DFT results

| formula | system | method | remark | molecular adsorption energy (negative if bound) [eV] |
|---|---|---|---|---|
| a-HfO2 (6.7 OH/nm²) | ZrCl4 adsorbed on a full inhibitor layer of butanethiol (bound by BuSH + OH* → C4H9S* + H2O; 3.3 per nm²), less one molecule per cell,, 1.19 nm² surface unit cell | r2SCAN+rVV10 | not checked against measurements; one patch of a glass that a learned potential made | -1.70 |
| TiN(100) (clean surface) | bis(ethylcyclopentadienyl)ruthenium adsorbed on a full inhibitor layer of (dimethylamino)dimethyl(octyl)silane (bound by SiMe2(nOct)(NMe2) → SiC12H28N* + ½ H2; 1.1 per nm²), 1.78 nm² surface unit cell | rev-vdW-DF2//r2SCAN+rVV10 | not checked against measurements; its electronic state is in doubt | -0.54 |